Compound; Case; Theory; Remark; Result
otherwise H-covered Si(001)-2×1; reaction SiH3CH3(g) → SiH2CH3* + H* (dissociative adsorption) at the two atoms of one dimer (bare Si and bare Si), 2.36 nm² cell; transition-state theory on HSE06-D3(BJ)//r2SCAN+rVV10; r2SCAN+rVV10 missed its lab check on barriers; "log10 of the reaction rate per free site in s⁻¹ from the gas at 1 Torr and 400 °C 3.7; log10 of the reaction rate per free site in s⁻¹ from the gas at 1 Torr and 600 °C 3.3; log10 of the reaction rate per free site in s⁻¹ from the gas at 1 Torr and 800 °C 3.0; log10 of the reaction rate per free site in s⁻¹ from the gas at 1 Torr and 1000 °C 2.9; base-10 logarithm of the rate constant (s⁻¹) at 400 °C, with the adsorbed state as the initial state 10.3; base-10 logarithm of the rate constant (s⁻¹) at 600 °C, with the adsorbed state as the initial state 10.7"
amorphous SiO2 with 4.1 OH per nm²; "etch step (*O)SiF3 + H2O(g) → *OH + SiF3(OH)(g) (H2O breaking the last Si-O back bond; once the site has reacted with 2 HF), at a site where one Si atom starts bonded to F at 1.56, F at 1.57, F at 1.57, O at 1.60 Å, 1.45 nm² cell"; transition-state theory on RPBE//r2SCAN+rVV10; "r2SCAN+rVV10 missed its lab check on barriers; one patch of a glass that a learned potential made; one site of one small amorphous model; the surface is metastable, as it has a lower form"; "log10 of the reaction rate per free site (s⁻¹) from the gas at 1 Torr and 25 °C -17.6; log10 of the reaction rate per free site (s⁻¹) from the gas at 1 Torr and 250 °C -9.6; log10 of the reaction rate per free site (s⁻¹) from the gas at 1 Torr and 600 °C -5.3"